Computed values

With SevenNet-l3i5 (machine-learned potential), we obtain for TiIrCoIn (F-43m) a VRH shear modulus G of 5.50 GPa, an E_Hill of 16.31 GPa, a C11 of 174.7 GPa, a C12 of 168.6 GPa, a C44 of 8.13 GPa and a VRH Poisson's ratio of 0.484.
Calculations on ordered Sn0.75Si0.25O2 (Immm) with PET-OMAD-S (machine-learned potential) yield a VRH shear modulus G of 91.06 GPa, an E_Hill of 237.0 GPa, a VRH Poisson's ratio of 0.302, a polycrystalline longitudinal sound velocity of 7.069 km/s, a polycrystalline transverse sound velocity of 3.768 km/s and a Debye temperature ΘD from the average sound velocity of 562.6 K.
Calculations on Cs2Ni2CoS4 (Fmmm) with MACE-MPA-0 (machine-learned potential) (remark: doubtful: it relaxed to a cell whose proportions differ from the given one's by over 8%) yield a VRH shear modulus G of 10.82 GPa, an E_Hill of 27.89 GPa, a maximum zone-centre phonon frequency ω_max of the modelled cell of 349.4 cm^-1, a VRH Poisson's ratio of 0.289, a polycrystalline longitudinal sound velocity of 3.046 km/s and a polycrystalline transverse sound velocity of 1.659 km/s.
Calculations on Sc5Y3N8 (R-3m) with PET-MAD-S 1.6 (machine-learned potential) yield a VRH shear modulus G of 141.2 GPa, an E_Hill of 331.2 GPa, a C11 of 349.1 GPa, a C12 of 78.32 GPa, a C13 of 72.04 GPa and a C33 of 375.8 GPa.
With PBEsol, we obtain for gallium antimonate (GaSbO4) (F-43m) a VRH shear modulus G of 19.34 GPa, an E_Hill of 54.09 GPa, a C11 of 101.2 GPa, a C12 of 82.48 GPa and a C44 of 31.26 GPa.
Calculations on K4SiGeSb4 (I222) with SevenNet-0 (machine-learned potential) yield a VRH shear modulus G of 5.61 GPa, an E_Hill of 14.63 GPa, a VRH Poisson's ratio of 0.304, a polycrystalline longitudinal sound velocity of 2.483 km/s, a polycrystalline transverse sound velocity of 1.317 km/s and a Debye temperature ΘD from the average sound velocity of 130.1 K.
Calculations on Cd6S4SeTe (P3m1) with PET-OMat-S (machine-learned potential) yield a VRH shear modulus G of 15.93 GPa, an E_Hill of 42.97 GPa, a C11 of 69.55 GPa, a C12 of 38.83 GPa, a C13 of 32.52 GPa and a C33 of 80.69 GPa.
With MACE-MPA-0+D3(BJ) (machine-learned potential), we obtain for Lu2BiPO6 (R3m) a VRH shear modulus G of 19.56 GPa, an E_Hill of 54.31 GPa, a VRH Poisson's ratio of 0.388, a polycrystalline longitudinal sound velocity of 3.934 km/s, a polycrystalline transverse sound velocity of 1.681 km/s and a Debye temperature ΘD from the average sound velocity of 222.4 K.
Calculations on TaNi (P4/nmm) with PET-OMat-S (machine-learned potential) yield a VRH shear modulus G of 70.47 GPa, an E_Hill of 189.5 GPa, a C11 of 260.8 GPa, a C12 of 217.2 GPa, a C13 of 138.3 GPa and a C33 of 323.9 GPa.
With PBEsol, we obtain for RbPdO6Br (P312) a VRH shear modulus G of 27.31 GPa, an E_Hill of 70.88 GPa, a C11 of 164.2 GPa, a C12 of 74.44 GPa and a C13 of 20.34 GPa.
With MACE-MPA-0 (machine-learned potential), we obtain for NbRuPdCu (Pmmm) a VRH shear modulus G of 87.49 GPa, an E_Hill of 232.9 GPa, a VRH Poisson's ratio of 0.331, a polycrystalline longitudinal sound velocity of 5.763 km/s, a polycrystalline transverse sound velocity of 2.896 km/s and a Debye temperature ΘD from the average sound velocity of 396.7 K.
Calculations on CsNa2BN2 (I4/mmm) with PET-MAD-S 1.6 (machine-learned potential) yield a VRH shear modulus G of 24.58 GPa, an E_Hill of 61.96 GPa, a C11 of 72.29 GPa, a C12 of 29.21 GPa, a C13 of 27.79 GPa and a C33 of 73.36 GPa.
Calculations on Zr4PtCu (I422) with MACE-MPA-0 (machine-learned potential) yield a VRH shear modulus G of 22.11 GPa, an E_Hill of 62.49 GPa, a C11 of 155.4 GPa, a C12 of 117.5 GPa, a C13 of 91.03 GPa and a C33 of 166.8 GPa.
With MACE-MPA-0 (machine-learned potential), we obtain for YScSi (I4/mmm) a VRH shear modulus G of 49.20 GPa, an E_Hill of 120.2 GPa, a C11 of 117.5 GPa, a C12 of 49.83 GPa, a C13 of 42.19 GPa and a C33 of 145.8 GPa.
With PET-OMAD-S (machine-learned potential), we obtain for MgZn2S3 (P3m1) a VRH shear modulus G of 25.90 GPa, an E_Hill of 68.92 GPa, a C11 of 110.8 GPa, a C12 of 49.28 GPa, a C13 of 42.26 GPa and a C33 of 121.5 GPa.
With PET-OMat-S (machine-learned potential), we obtain for La2NiGe3 (Pmm2) a VRH shear modulus G of 45.53 GPa, an E_Hill of 114.0 GPa, a VRH Poisson's ratio of 0.252, a polycrystalline longitudinal sound velocity of 4.487 km/s, a polycrystalline transverse sound velocity of 2.582 km/s and a Debye temperature ΘD from the average sound velocity of 302.5 K.